Calculated properties

Formula & Space group & System & Method & Remark & Result & expt. \\
\hline
L12 GeNi$_3$ & - & under uniaxial strain of +2.4% in the [111] direction & GGA-PBEsol & doubtful & near-Fermi-level density of states (DOS, window half-width ≈ 0.2 eV) 0.486 states/eV per atom & - \\
Al & Fm-3m & - & GGA-PBEsol & - & near-Fermi-level density of states (DOS, window half-width ≈ 0.2 eV) 0.403 states/eV per atom; Fermi-surface average of v$_F$ 14.15 10⁵ m/s; G$_{Hill}$ 31.19 GPa; VRH Young's modulus 83.16 GPa; ν$_H$ 0.333; longitudinal acoustic velocity (polycrystalline average) 6.709 km s⁻¹ & shear modulus 27 GPa (291 K), Young's modulus 70 GPa (fcc), Poisson's ratio 0.33 (fcc), longitudinal speed of sound 6.35 km/s (commercial-purity 2S-O) \\
rock-salt ScAs & Fm-3m & - & DFT-LDA & - & near-Fermi-level density of states (DOS, window half-width ≈ 0.2 eV) 0.139 states/eV per atom; direction-averaged Drude plasma frequency 3.108 eV; bulk resistivity × MFP, directional mean 37.47 10⁻¹⁶ Ω m² & - \\
hexagonal V$_3$N (vanadium nitride) & P6$_3$22, #182 & - & GGA-PBE & - & near-Fermi-level density of states (DOS, window half-width ≈ 0.2 eV) 1.120 states/eV per atom & - \\